Simulation summary

the reaction SiH2N(C(CH3)(NCH3))(CH3)* → Me-amd* + SiH2* on Co(0001), Me-amd: N,N'-dimethylacetamidinate by r2SCAN+rVV10//rev-vdW-DF2 (remark: not checked against measurements) → ΔE_r (each adsorbed species calculated separately) 0.11 eV
C [Fd-3m], Ni_C, charge -2, spin 1, about C3v symmetry, nucleus: Ni with 4 C at 1.77 to 1.78 Å, part of the defect and with the most spin by PBEsol on HSE06 geometries → Voronoi atomic spin population ρ 0.927 electrons
a-GeSe, reaction Ge-Se + HCl → Ge-Cl + H-Se of one molecule with one Ge-Se bond, for the bond that gave the lowest TS in the search by r2SCAN on r2SCAN+rVV10 geometries (remark: barely checked against measurements; a learned potential made the glass; probably about 0.2 eV too low, to judge by coupled cluster on molecules; the molecule may have easier ways to react; the attacked bond doesn't fully break) → activation energy E_a from the lowest-energy pre-reaction state at the bond 0.82 eV
a single Sb adatom at a B step (with a triangular microfacet) of Hf(0001) by transition-state theory on r2SCAN+rVV10 with PBEsol's prefactor (remark: this method missed its lab check on barriers; the slab's magnetism may be an artefact) → hopping rate per path along the step edge, at its foot, at 25 °C 4100 s⁻¹, hopping rate per path along the step edge, at its foot, at 100 °C 230000 s⁻¹, hopping rate per path along the step edge, at its foot, at 250 °C 2.3e+07 s⁻¹, hopping rate per path along the step edge, at its foot, at 400 °C 2.9e+08 s⁻¹
decomposition of adsorbed CH3Br to adsorbed CH3 and adsorbed Br on silicon-terminated HfSi(210) (indexed with b < c < a) by RPBE//rev-vdW-DF2 (remark: not checked against measurements) → ΔE_r (each adsorbed species calculated separately) -0.98 eV
Al7BN8 [Cm], Ag on B's site, an ordered alloy by HSE06 (remark: less sure for a partly filled d or f shell; the host's gap may be too narrow) → charge-state transition level (+/0) referenced to the VBM 0.56 eV, donor ionization energy (+/0) 4.49 eV, acceptor ionization energy (0/-) 1.11 eV, charge-state transition level (0/-) under the CBM 3.93 eV, charge-state transition level (-/2-) referenced to the VBM 1.93 eV, charge-state transition level (-/2-) under the CBM 3.12 eV
GaN [P63mc], knocked-on nitrogen atom, WZ, PKA coordinated by 4 Ga, 192 atoms, 0 K, recoil ≈3° off a bond axis and toward that neighbor, 3° to a PKA→bonded neighbor vector, 71° to c, impact parameter b = 0.1 Å for Ga 1.9 Å downrange, single run, E_PKA = 29.7 eV by r2SCAN molecular dynamics → E_pot(t = 294.33 fs) − E_pot(perfect crystal) 17.05 eV, E_pot(t = 438.19 fs) − E_pot(perfect crystal) 14.49 eV
amorphous InZnO_x (In/Zn = 2/1), O atom (bonded to 4 In; 3.48 Å from the defect) at an O vacancy (charge 0; the missing O was bonded to 3 In and 1 Zn; nearest metals In at 1.6 Å, Zn at 1.8 Å, In at 2.0 Å, In at 2.9 Å and In at 3.7 Å) by r²SCAN (remark: such values missed their lab check; a learned potential made the glass; includes a lasting rearrangement of the glass) → ¹⁷O NMR quadrupolar coupling parameter C_Q 3.30 MHz, quadrupole asymmetry parameter η 0.11
adsorbed CH3O on Al/Cu-terminated η2-CuAl(001), axes b < c < a, A = 1.23 nm² by optB88-vdW//rev-vdW-DF2 (remark: not checked against measurements; the surface itself rearranges; may be far too high, as forms that rebuild the surface were set aside) → coverage-dependent average formation energy per adsorbate, θ = 8.9 nm⁻², relative to CH4, H2O and H2 in the gas phase -0.31 eV, coverage-dependent average formation energy per adsorbate, θ = 9.7 nm⁻², relative to CH4, H2O and H2 in the gas phase -0.15 eV
Si vacancy near the relaxed Si0.75Ge0.25(001)/SiO2 interface, 1.2 Å into the Si0.75Ge0.25 from interface 1, at a site bonded to 1 Ge + 1 O + 2 Si by HSE06 (remark: one site in one model; the carrier is trapped on other atoms nearby; its rebonding leaves an atom further out short of a bond; this method missed its lab check) → isotropic Ge-73 hyperfine coupling constant of the atom with the largest spin density, charge state +1 -107.0 MHz
(111) BaF2, reaction Ba* + 2 F* + 2 CH3OH(g) → Ba vacancy + Ba(OCH3)2(g) + 2 HF(g) at a top Ba atom (originally bonded to 7 F), cell area 1.48 nm² by RPBE//r2SCAN+rVV10 (remark: r2SCAN+rVV10 missed its lab check on which materials etch) → overall reaction energy, normalised to the number of atoms removed 5.84 eV
CH3OH* dissociation into CH3* and OH* on Ru(10-15) with 5.9 preadsorbed C2H5 per nm², A = 1.35 nm² by optB88-vdW//rev-vdW-DF2 (remark: the same calculation in rev-vdW-DF2 missed its lab check on clean surfaces' barriers; the layer rearranges into a higher form than its reference, and a lower one may exist; the layer rearranges into a lower form than its reference; the layer has a lower arrangement that the search missed; the search may have missed a lower arrangement of the layer) → reverse activation energy relative to the separately adsorbed products 2.00 eV